DFT results

Crystal; System; Method; Result
fourth intermediate in the aqueous cleavage of the Ti-N bond of Ti(OOH)(OH)2-NHTi(OH)3 (a cluster model of titanium nitride in peroxide) by HO2⁻ (keeping its O-O bond); "3 further explicit waters, etchant at 1 mol/L, a path on which the metal first binds the new group; at this point: with the bond whole and a new group other than water on the metal"; ωB97M-V/SMD//B3LYP-D4; "Ti(central)–N(leaving) Wiberg index 0.58; partial charge on the central Ti from IAO population analysis 1.43 e; leaving-nitrogen IAO charge -0.95 e"
transition state in the aqueous cleavage of the Ti-N bond of Ti(NH2)3-NHTi(NH2)3 (a cluster model of a nitrogen-rich nitride of Ti) by OH⁻; "3 further explicit waters, etchant at 1 mol/L, hydrolysis; at this point: Ti-N breaks"; ωB97M-V/SMD//B3LYP-D4; Ti(central)–N(leaving) Wiberg index 0.07